DFT results

r2SCAN meta-GGA gives the (001) facet of InPd₃Zr₈ in P4/mmm a surface energy per unit area of 1.5 J/m2.

r2SCAN meta-GGA predicts that rock-salt ytterbium monoxide has a formation enthalpy of -3.2 eV atom⁻¹.